First-principles data

compound; system; theory; shortest bond from adsorbate N to surface Hf [Å]; shortest hydrogen bond (N-H···O, from the adsorbate's H to the acceptor) [Å]; largest change in C-N bond length on adsorption [Å]; largest change in N-H bond length on adsorption [Å]; largest change in C-H bond length on adsorption [Å]
HNEtMe adsorbed on hydroxylated monoclinic HfO2(-111), with 2.3 terminal OH and 2.3 bridging OH per nm²; molecularly adsorbed at 0.76 per nm²; r2SCAN+rVV10; 2.44; 1.86; 0.027; 0.015; -0.013